Calculated properties

| Crystal | Space group | Functional | Result |
|---|---|---|---|
| Mg4Ni3Rh | R-3m | r2SCAN meta-GGA | average volume of magnesium atoms by Bader partitioning 5.3 Å³; average volume of nickel atoms by Bader partitioning 21.2 Å³; average volume of rhodium atoms by Bader partitioning 26.5 Å³ |
| monoclinic K3PaGe2Se6 | C2/m | r2SCAN+rVV10 | calculated lowest direct bandgap including spin-orbit interaction 1.26 eV |